Calculated properties

crystal & system & functional & remark & result \\
\hline
α-cristobalite SiO$_{2}$(101) surface with 4.9 single silanol groups per nm² & band of the antisymmetric N-C stretch of CH3 bonded to N (2 modes per cell) at the reacting site after the step Hf-O-H* + Hf(NMe2)4 → Hf-O-Hf(NMe2)3* + HNMe2 (earlier: HfCl4 binds at O-H and loses Cl as HCl, then H2O replaces the grafted group's Cl with OH, releasing HCl (three times)), cell area 1.6 nm² & r2SCAN+rVV10 & such values missed their lab check in r2SCAN+rVV10; the product may have lower forms & harmonic vibrational frequency of the band's lowest mode 1171 cm^-1; highest harmonic frequency in the band 1177 cm^-1 \\
hydroxyl-covered (0001) face of alpha-Al$_{2}$O$_{3}$ with 15.3 bridged OH groups/nm² & band of the antisymmetric C-H stretch of CH3 bonded to Si (6 modes per cell) at the reacting site before the step O-SiMe3* + Al2Me6 → O-Al2Me5* + SiMe4 (earlier: SiMe3(NMe2) binds at O-H and loses NMe2 as HNMe2), cell area 1.4 nm² & r2SCAN+rVV10 & such values missed their lab check in r2SCAN+rVV10 & harmonic vibrational frequency of the band's lowest mode 3071 cm^-1; highest harmonic frequency in the band 3098 cm^-1 \\
clean p(2×2)-reconstructed Ge(100) surface with asymmetric dimers & band of the antisymmetric C-H stretch of CH3 bonded to Si (6 modes per cell) at the reacting site after the step SiMe3(NMe2) → SiMe3* + NMe2*, cell area 1.3 nm² & r2SCAN+rVV10 & the product may have lower forms & harmonic vibrational frequency of the band's lowest mode 3071 cm^-1; highest harmonic frequency in the band 3110 cm^-1; band position in the harmonic approximation with the electric vector perpendicular to the surface 3083 cm^-1; harmonic wavenumber for an electric field parallel to the surface 3091 cm^-1 \\